Calculated properties

According to r²SCAN, InHf₃F₁₅ (indium hafnium fluoride) (R3̄c, #167) (calculated at 600 K) has a median free path (heat carriers) of 3.0 nm, a median speed (heat carriers) of 2.3 km/s and a median lifetime (heat carriers) of 1.3 ps.
According to r²SCAN, Ba₃Ca₂Si₂N₆ (C2/c, #15) (calculated at 600 K) has a median free path (heat carriers) of 12 nm, a median speed (heat carriers) of 2.4 km/s and a median lifetime (heat carriers) of 5.0 ps.
According to r2SCAN+U, SrCo(SeO4)2 (R-3) (at 300 K) has a median free path (heat carriers) of 4.6 nm, a median speed (heat carriers) of 2.1 km/s and a median lifetime (heat carriers) of 2.0 ps.
At the r²SCAN level, SrSnS₃ (strontium tin sulfide) (Cmcm, #63) (calculated at 300 K) shows a median free path (heat carriers) of 28 nm, a median speed (heat carriers) of 2.6 km/s and a median lifetime (heat carriers) of 10 ps.
At the r2SCAN+rVV10 level, CoFeS2 (Aem2) (at 300 K) shows a median free path (heat carriers) of 51 nm, a median speed (heat carriers) of 2.3 km/s and a median lifetime (heat carriers) of 20 ps.
According to r²SCAN, GdNbO₄ (gadolinium niobium oxide) (C2/c, #15) (calculated at 300 K) has a median free path (heat carriers) of 19 nm, a median speed (heat carriers) of 2.9 km/s and a median lifetime (heat carriers) of 5.7 ps.
At the r²SCAN level, Li₂Si₃O₇ (Pbcm, #57) (calculated at 300 K) shows a median free path (heat carriers) of 7.6 nm, a median speed (heat carriers) of 2.8 km/s and a median lifetime (heat carriers) of 2.6 ps.
According to r²SCAN, La₃ONSe₂ (C2/m, #12) (calculated at 600 K) has a median free path (heat carriers) of 9.1 nm, a median speed (heat carriers) of 2.1 km/s and a median lifetime (heat carriers) of 4.3 ps.
According to r²SCAN, BaNd2ZnO5 (I4/mcm) (at 300 K) has a median free path (heat carriers) of 18 nm, a median speed (heat carriers) of 2.6 km/s and a median lifetime (heat carriers) of 6.5 ps.
According to r2SCAN+rVV10, Ba2AsP (Cm) (at 300 K) has a median free path (heat carriers) of 24 nm, a median speed (heat carriers) of 2.0 km/s and a median lifetime (heat carriers) of 11 ps.
At the r²SCAN level, half-Heusler ErPtSb (calculated at 300 K) shows a median free path (heat carriers) of 27 nm, a median speed (heat carriers) of 1.8 km/s and a median lifetime (heat carriers) of 15 ps.
According to r2SCAN+rVV10, HfSnO₃ (hafnium tin oxide) (R3̄, #148) (calculated at 300 K) has a median free path (heat carriers) of 160 nm, a median speed (heat carriers) of 2.8 km/s and a median lifetime (heat carriers) of 63 ps.
According to r²SCAN, 21H-SiC (calculated at 300 K) has a median free path (heat carriers) of 730 nm, a median speed (heat carriers) of 6.7 km/s and a median lifetime (heat carriers) of 110 ps.
At the r²SCAN level, NaTlS₂ (sodium thallium sulfide) (R3̄m, #166) (calculated at 300 K) shows a median free path (heat carriers) of 4.4 nm, a median speed (heat carriers) of 1.9 km/s and a median lifetime (heat carriers) of 2.7 ps.
According to r²SCAN, In₂WO₆ (indium tungsten oxide) (P4₂/mnm, #136) (calculated at 300 K) has a median free path (heat carriers) of 43 nm, a median speed (heat carriers) of 3.0 km/s and a median lifetime (heat carriers) of 11 ps.
At the r2SCAN+U level, olivine FePO₄ (calculated at 600 K) shows a median free path (heat carriers) of 19 nm, a median speed (heat carriers) of 3.5 km/s and a median lifetime (heat carriers) of 4.8 ps.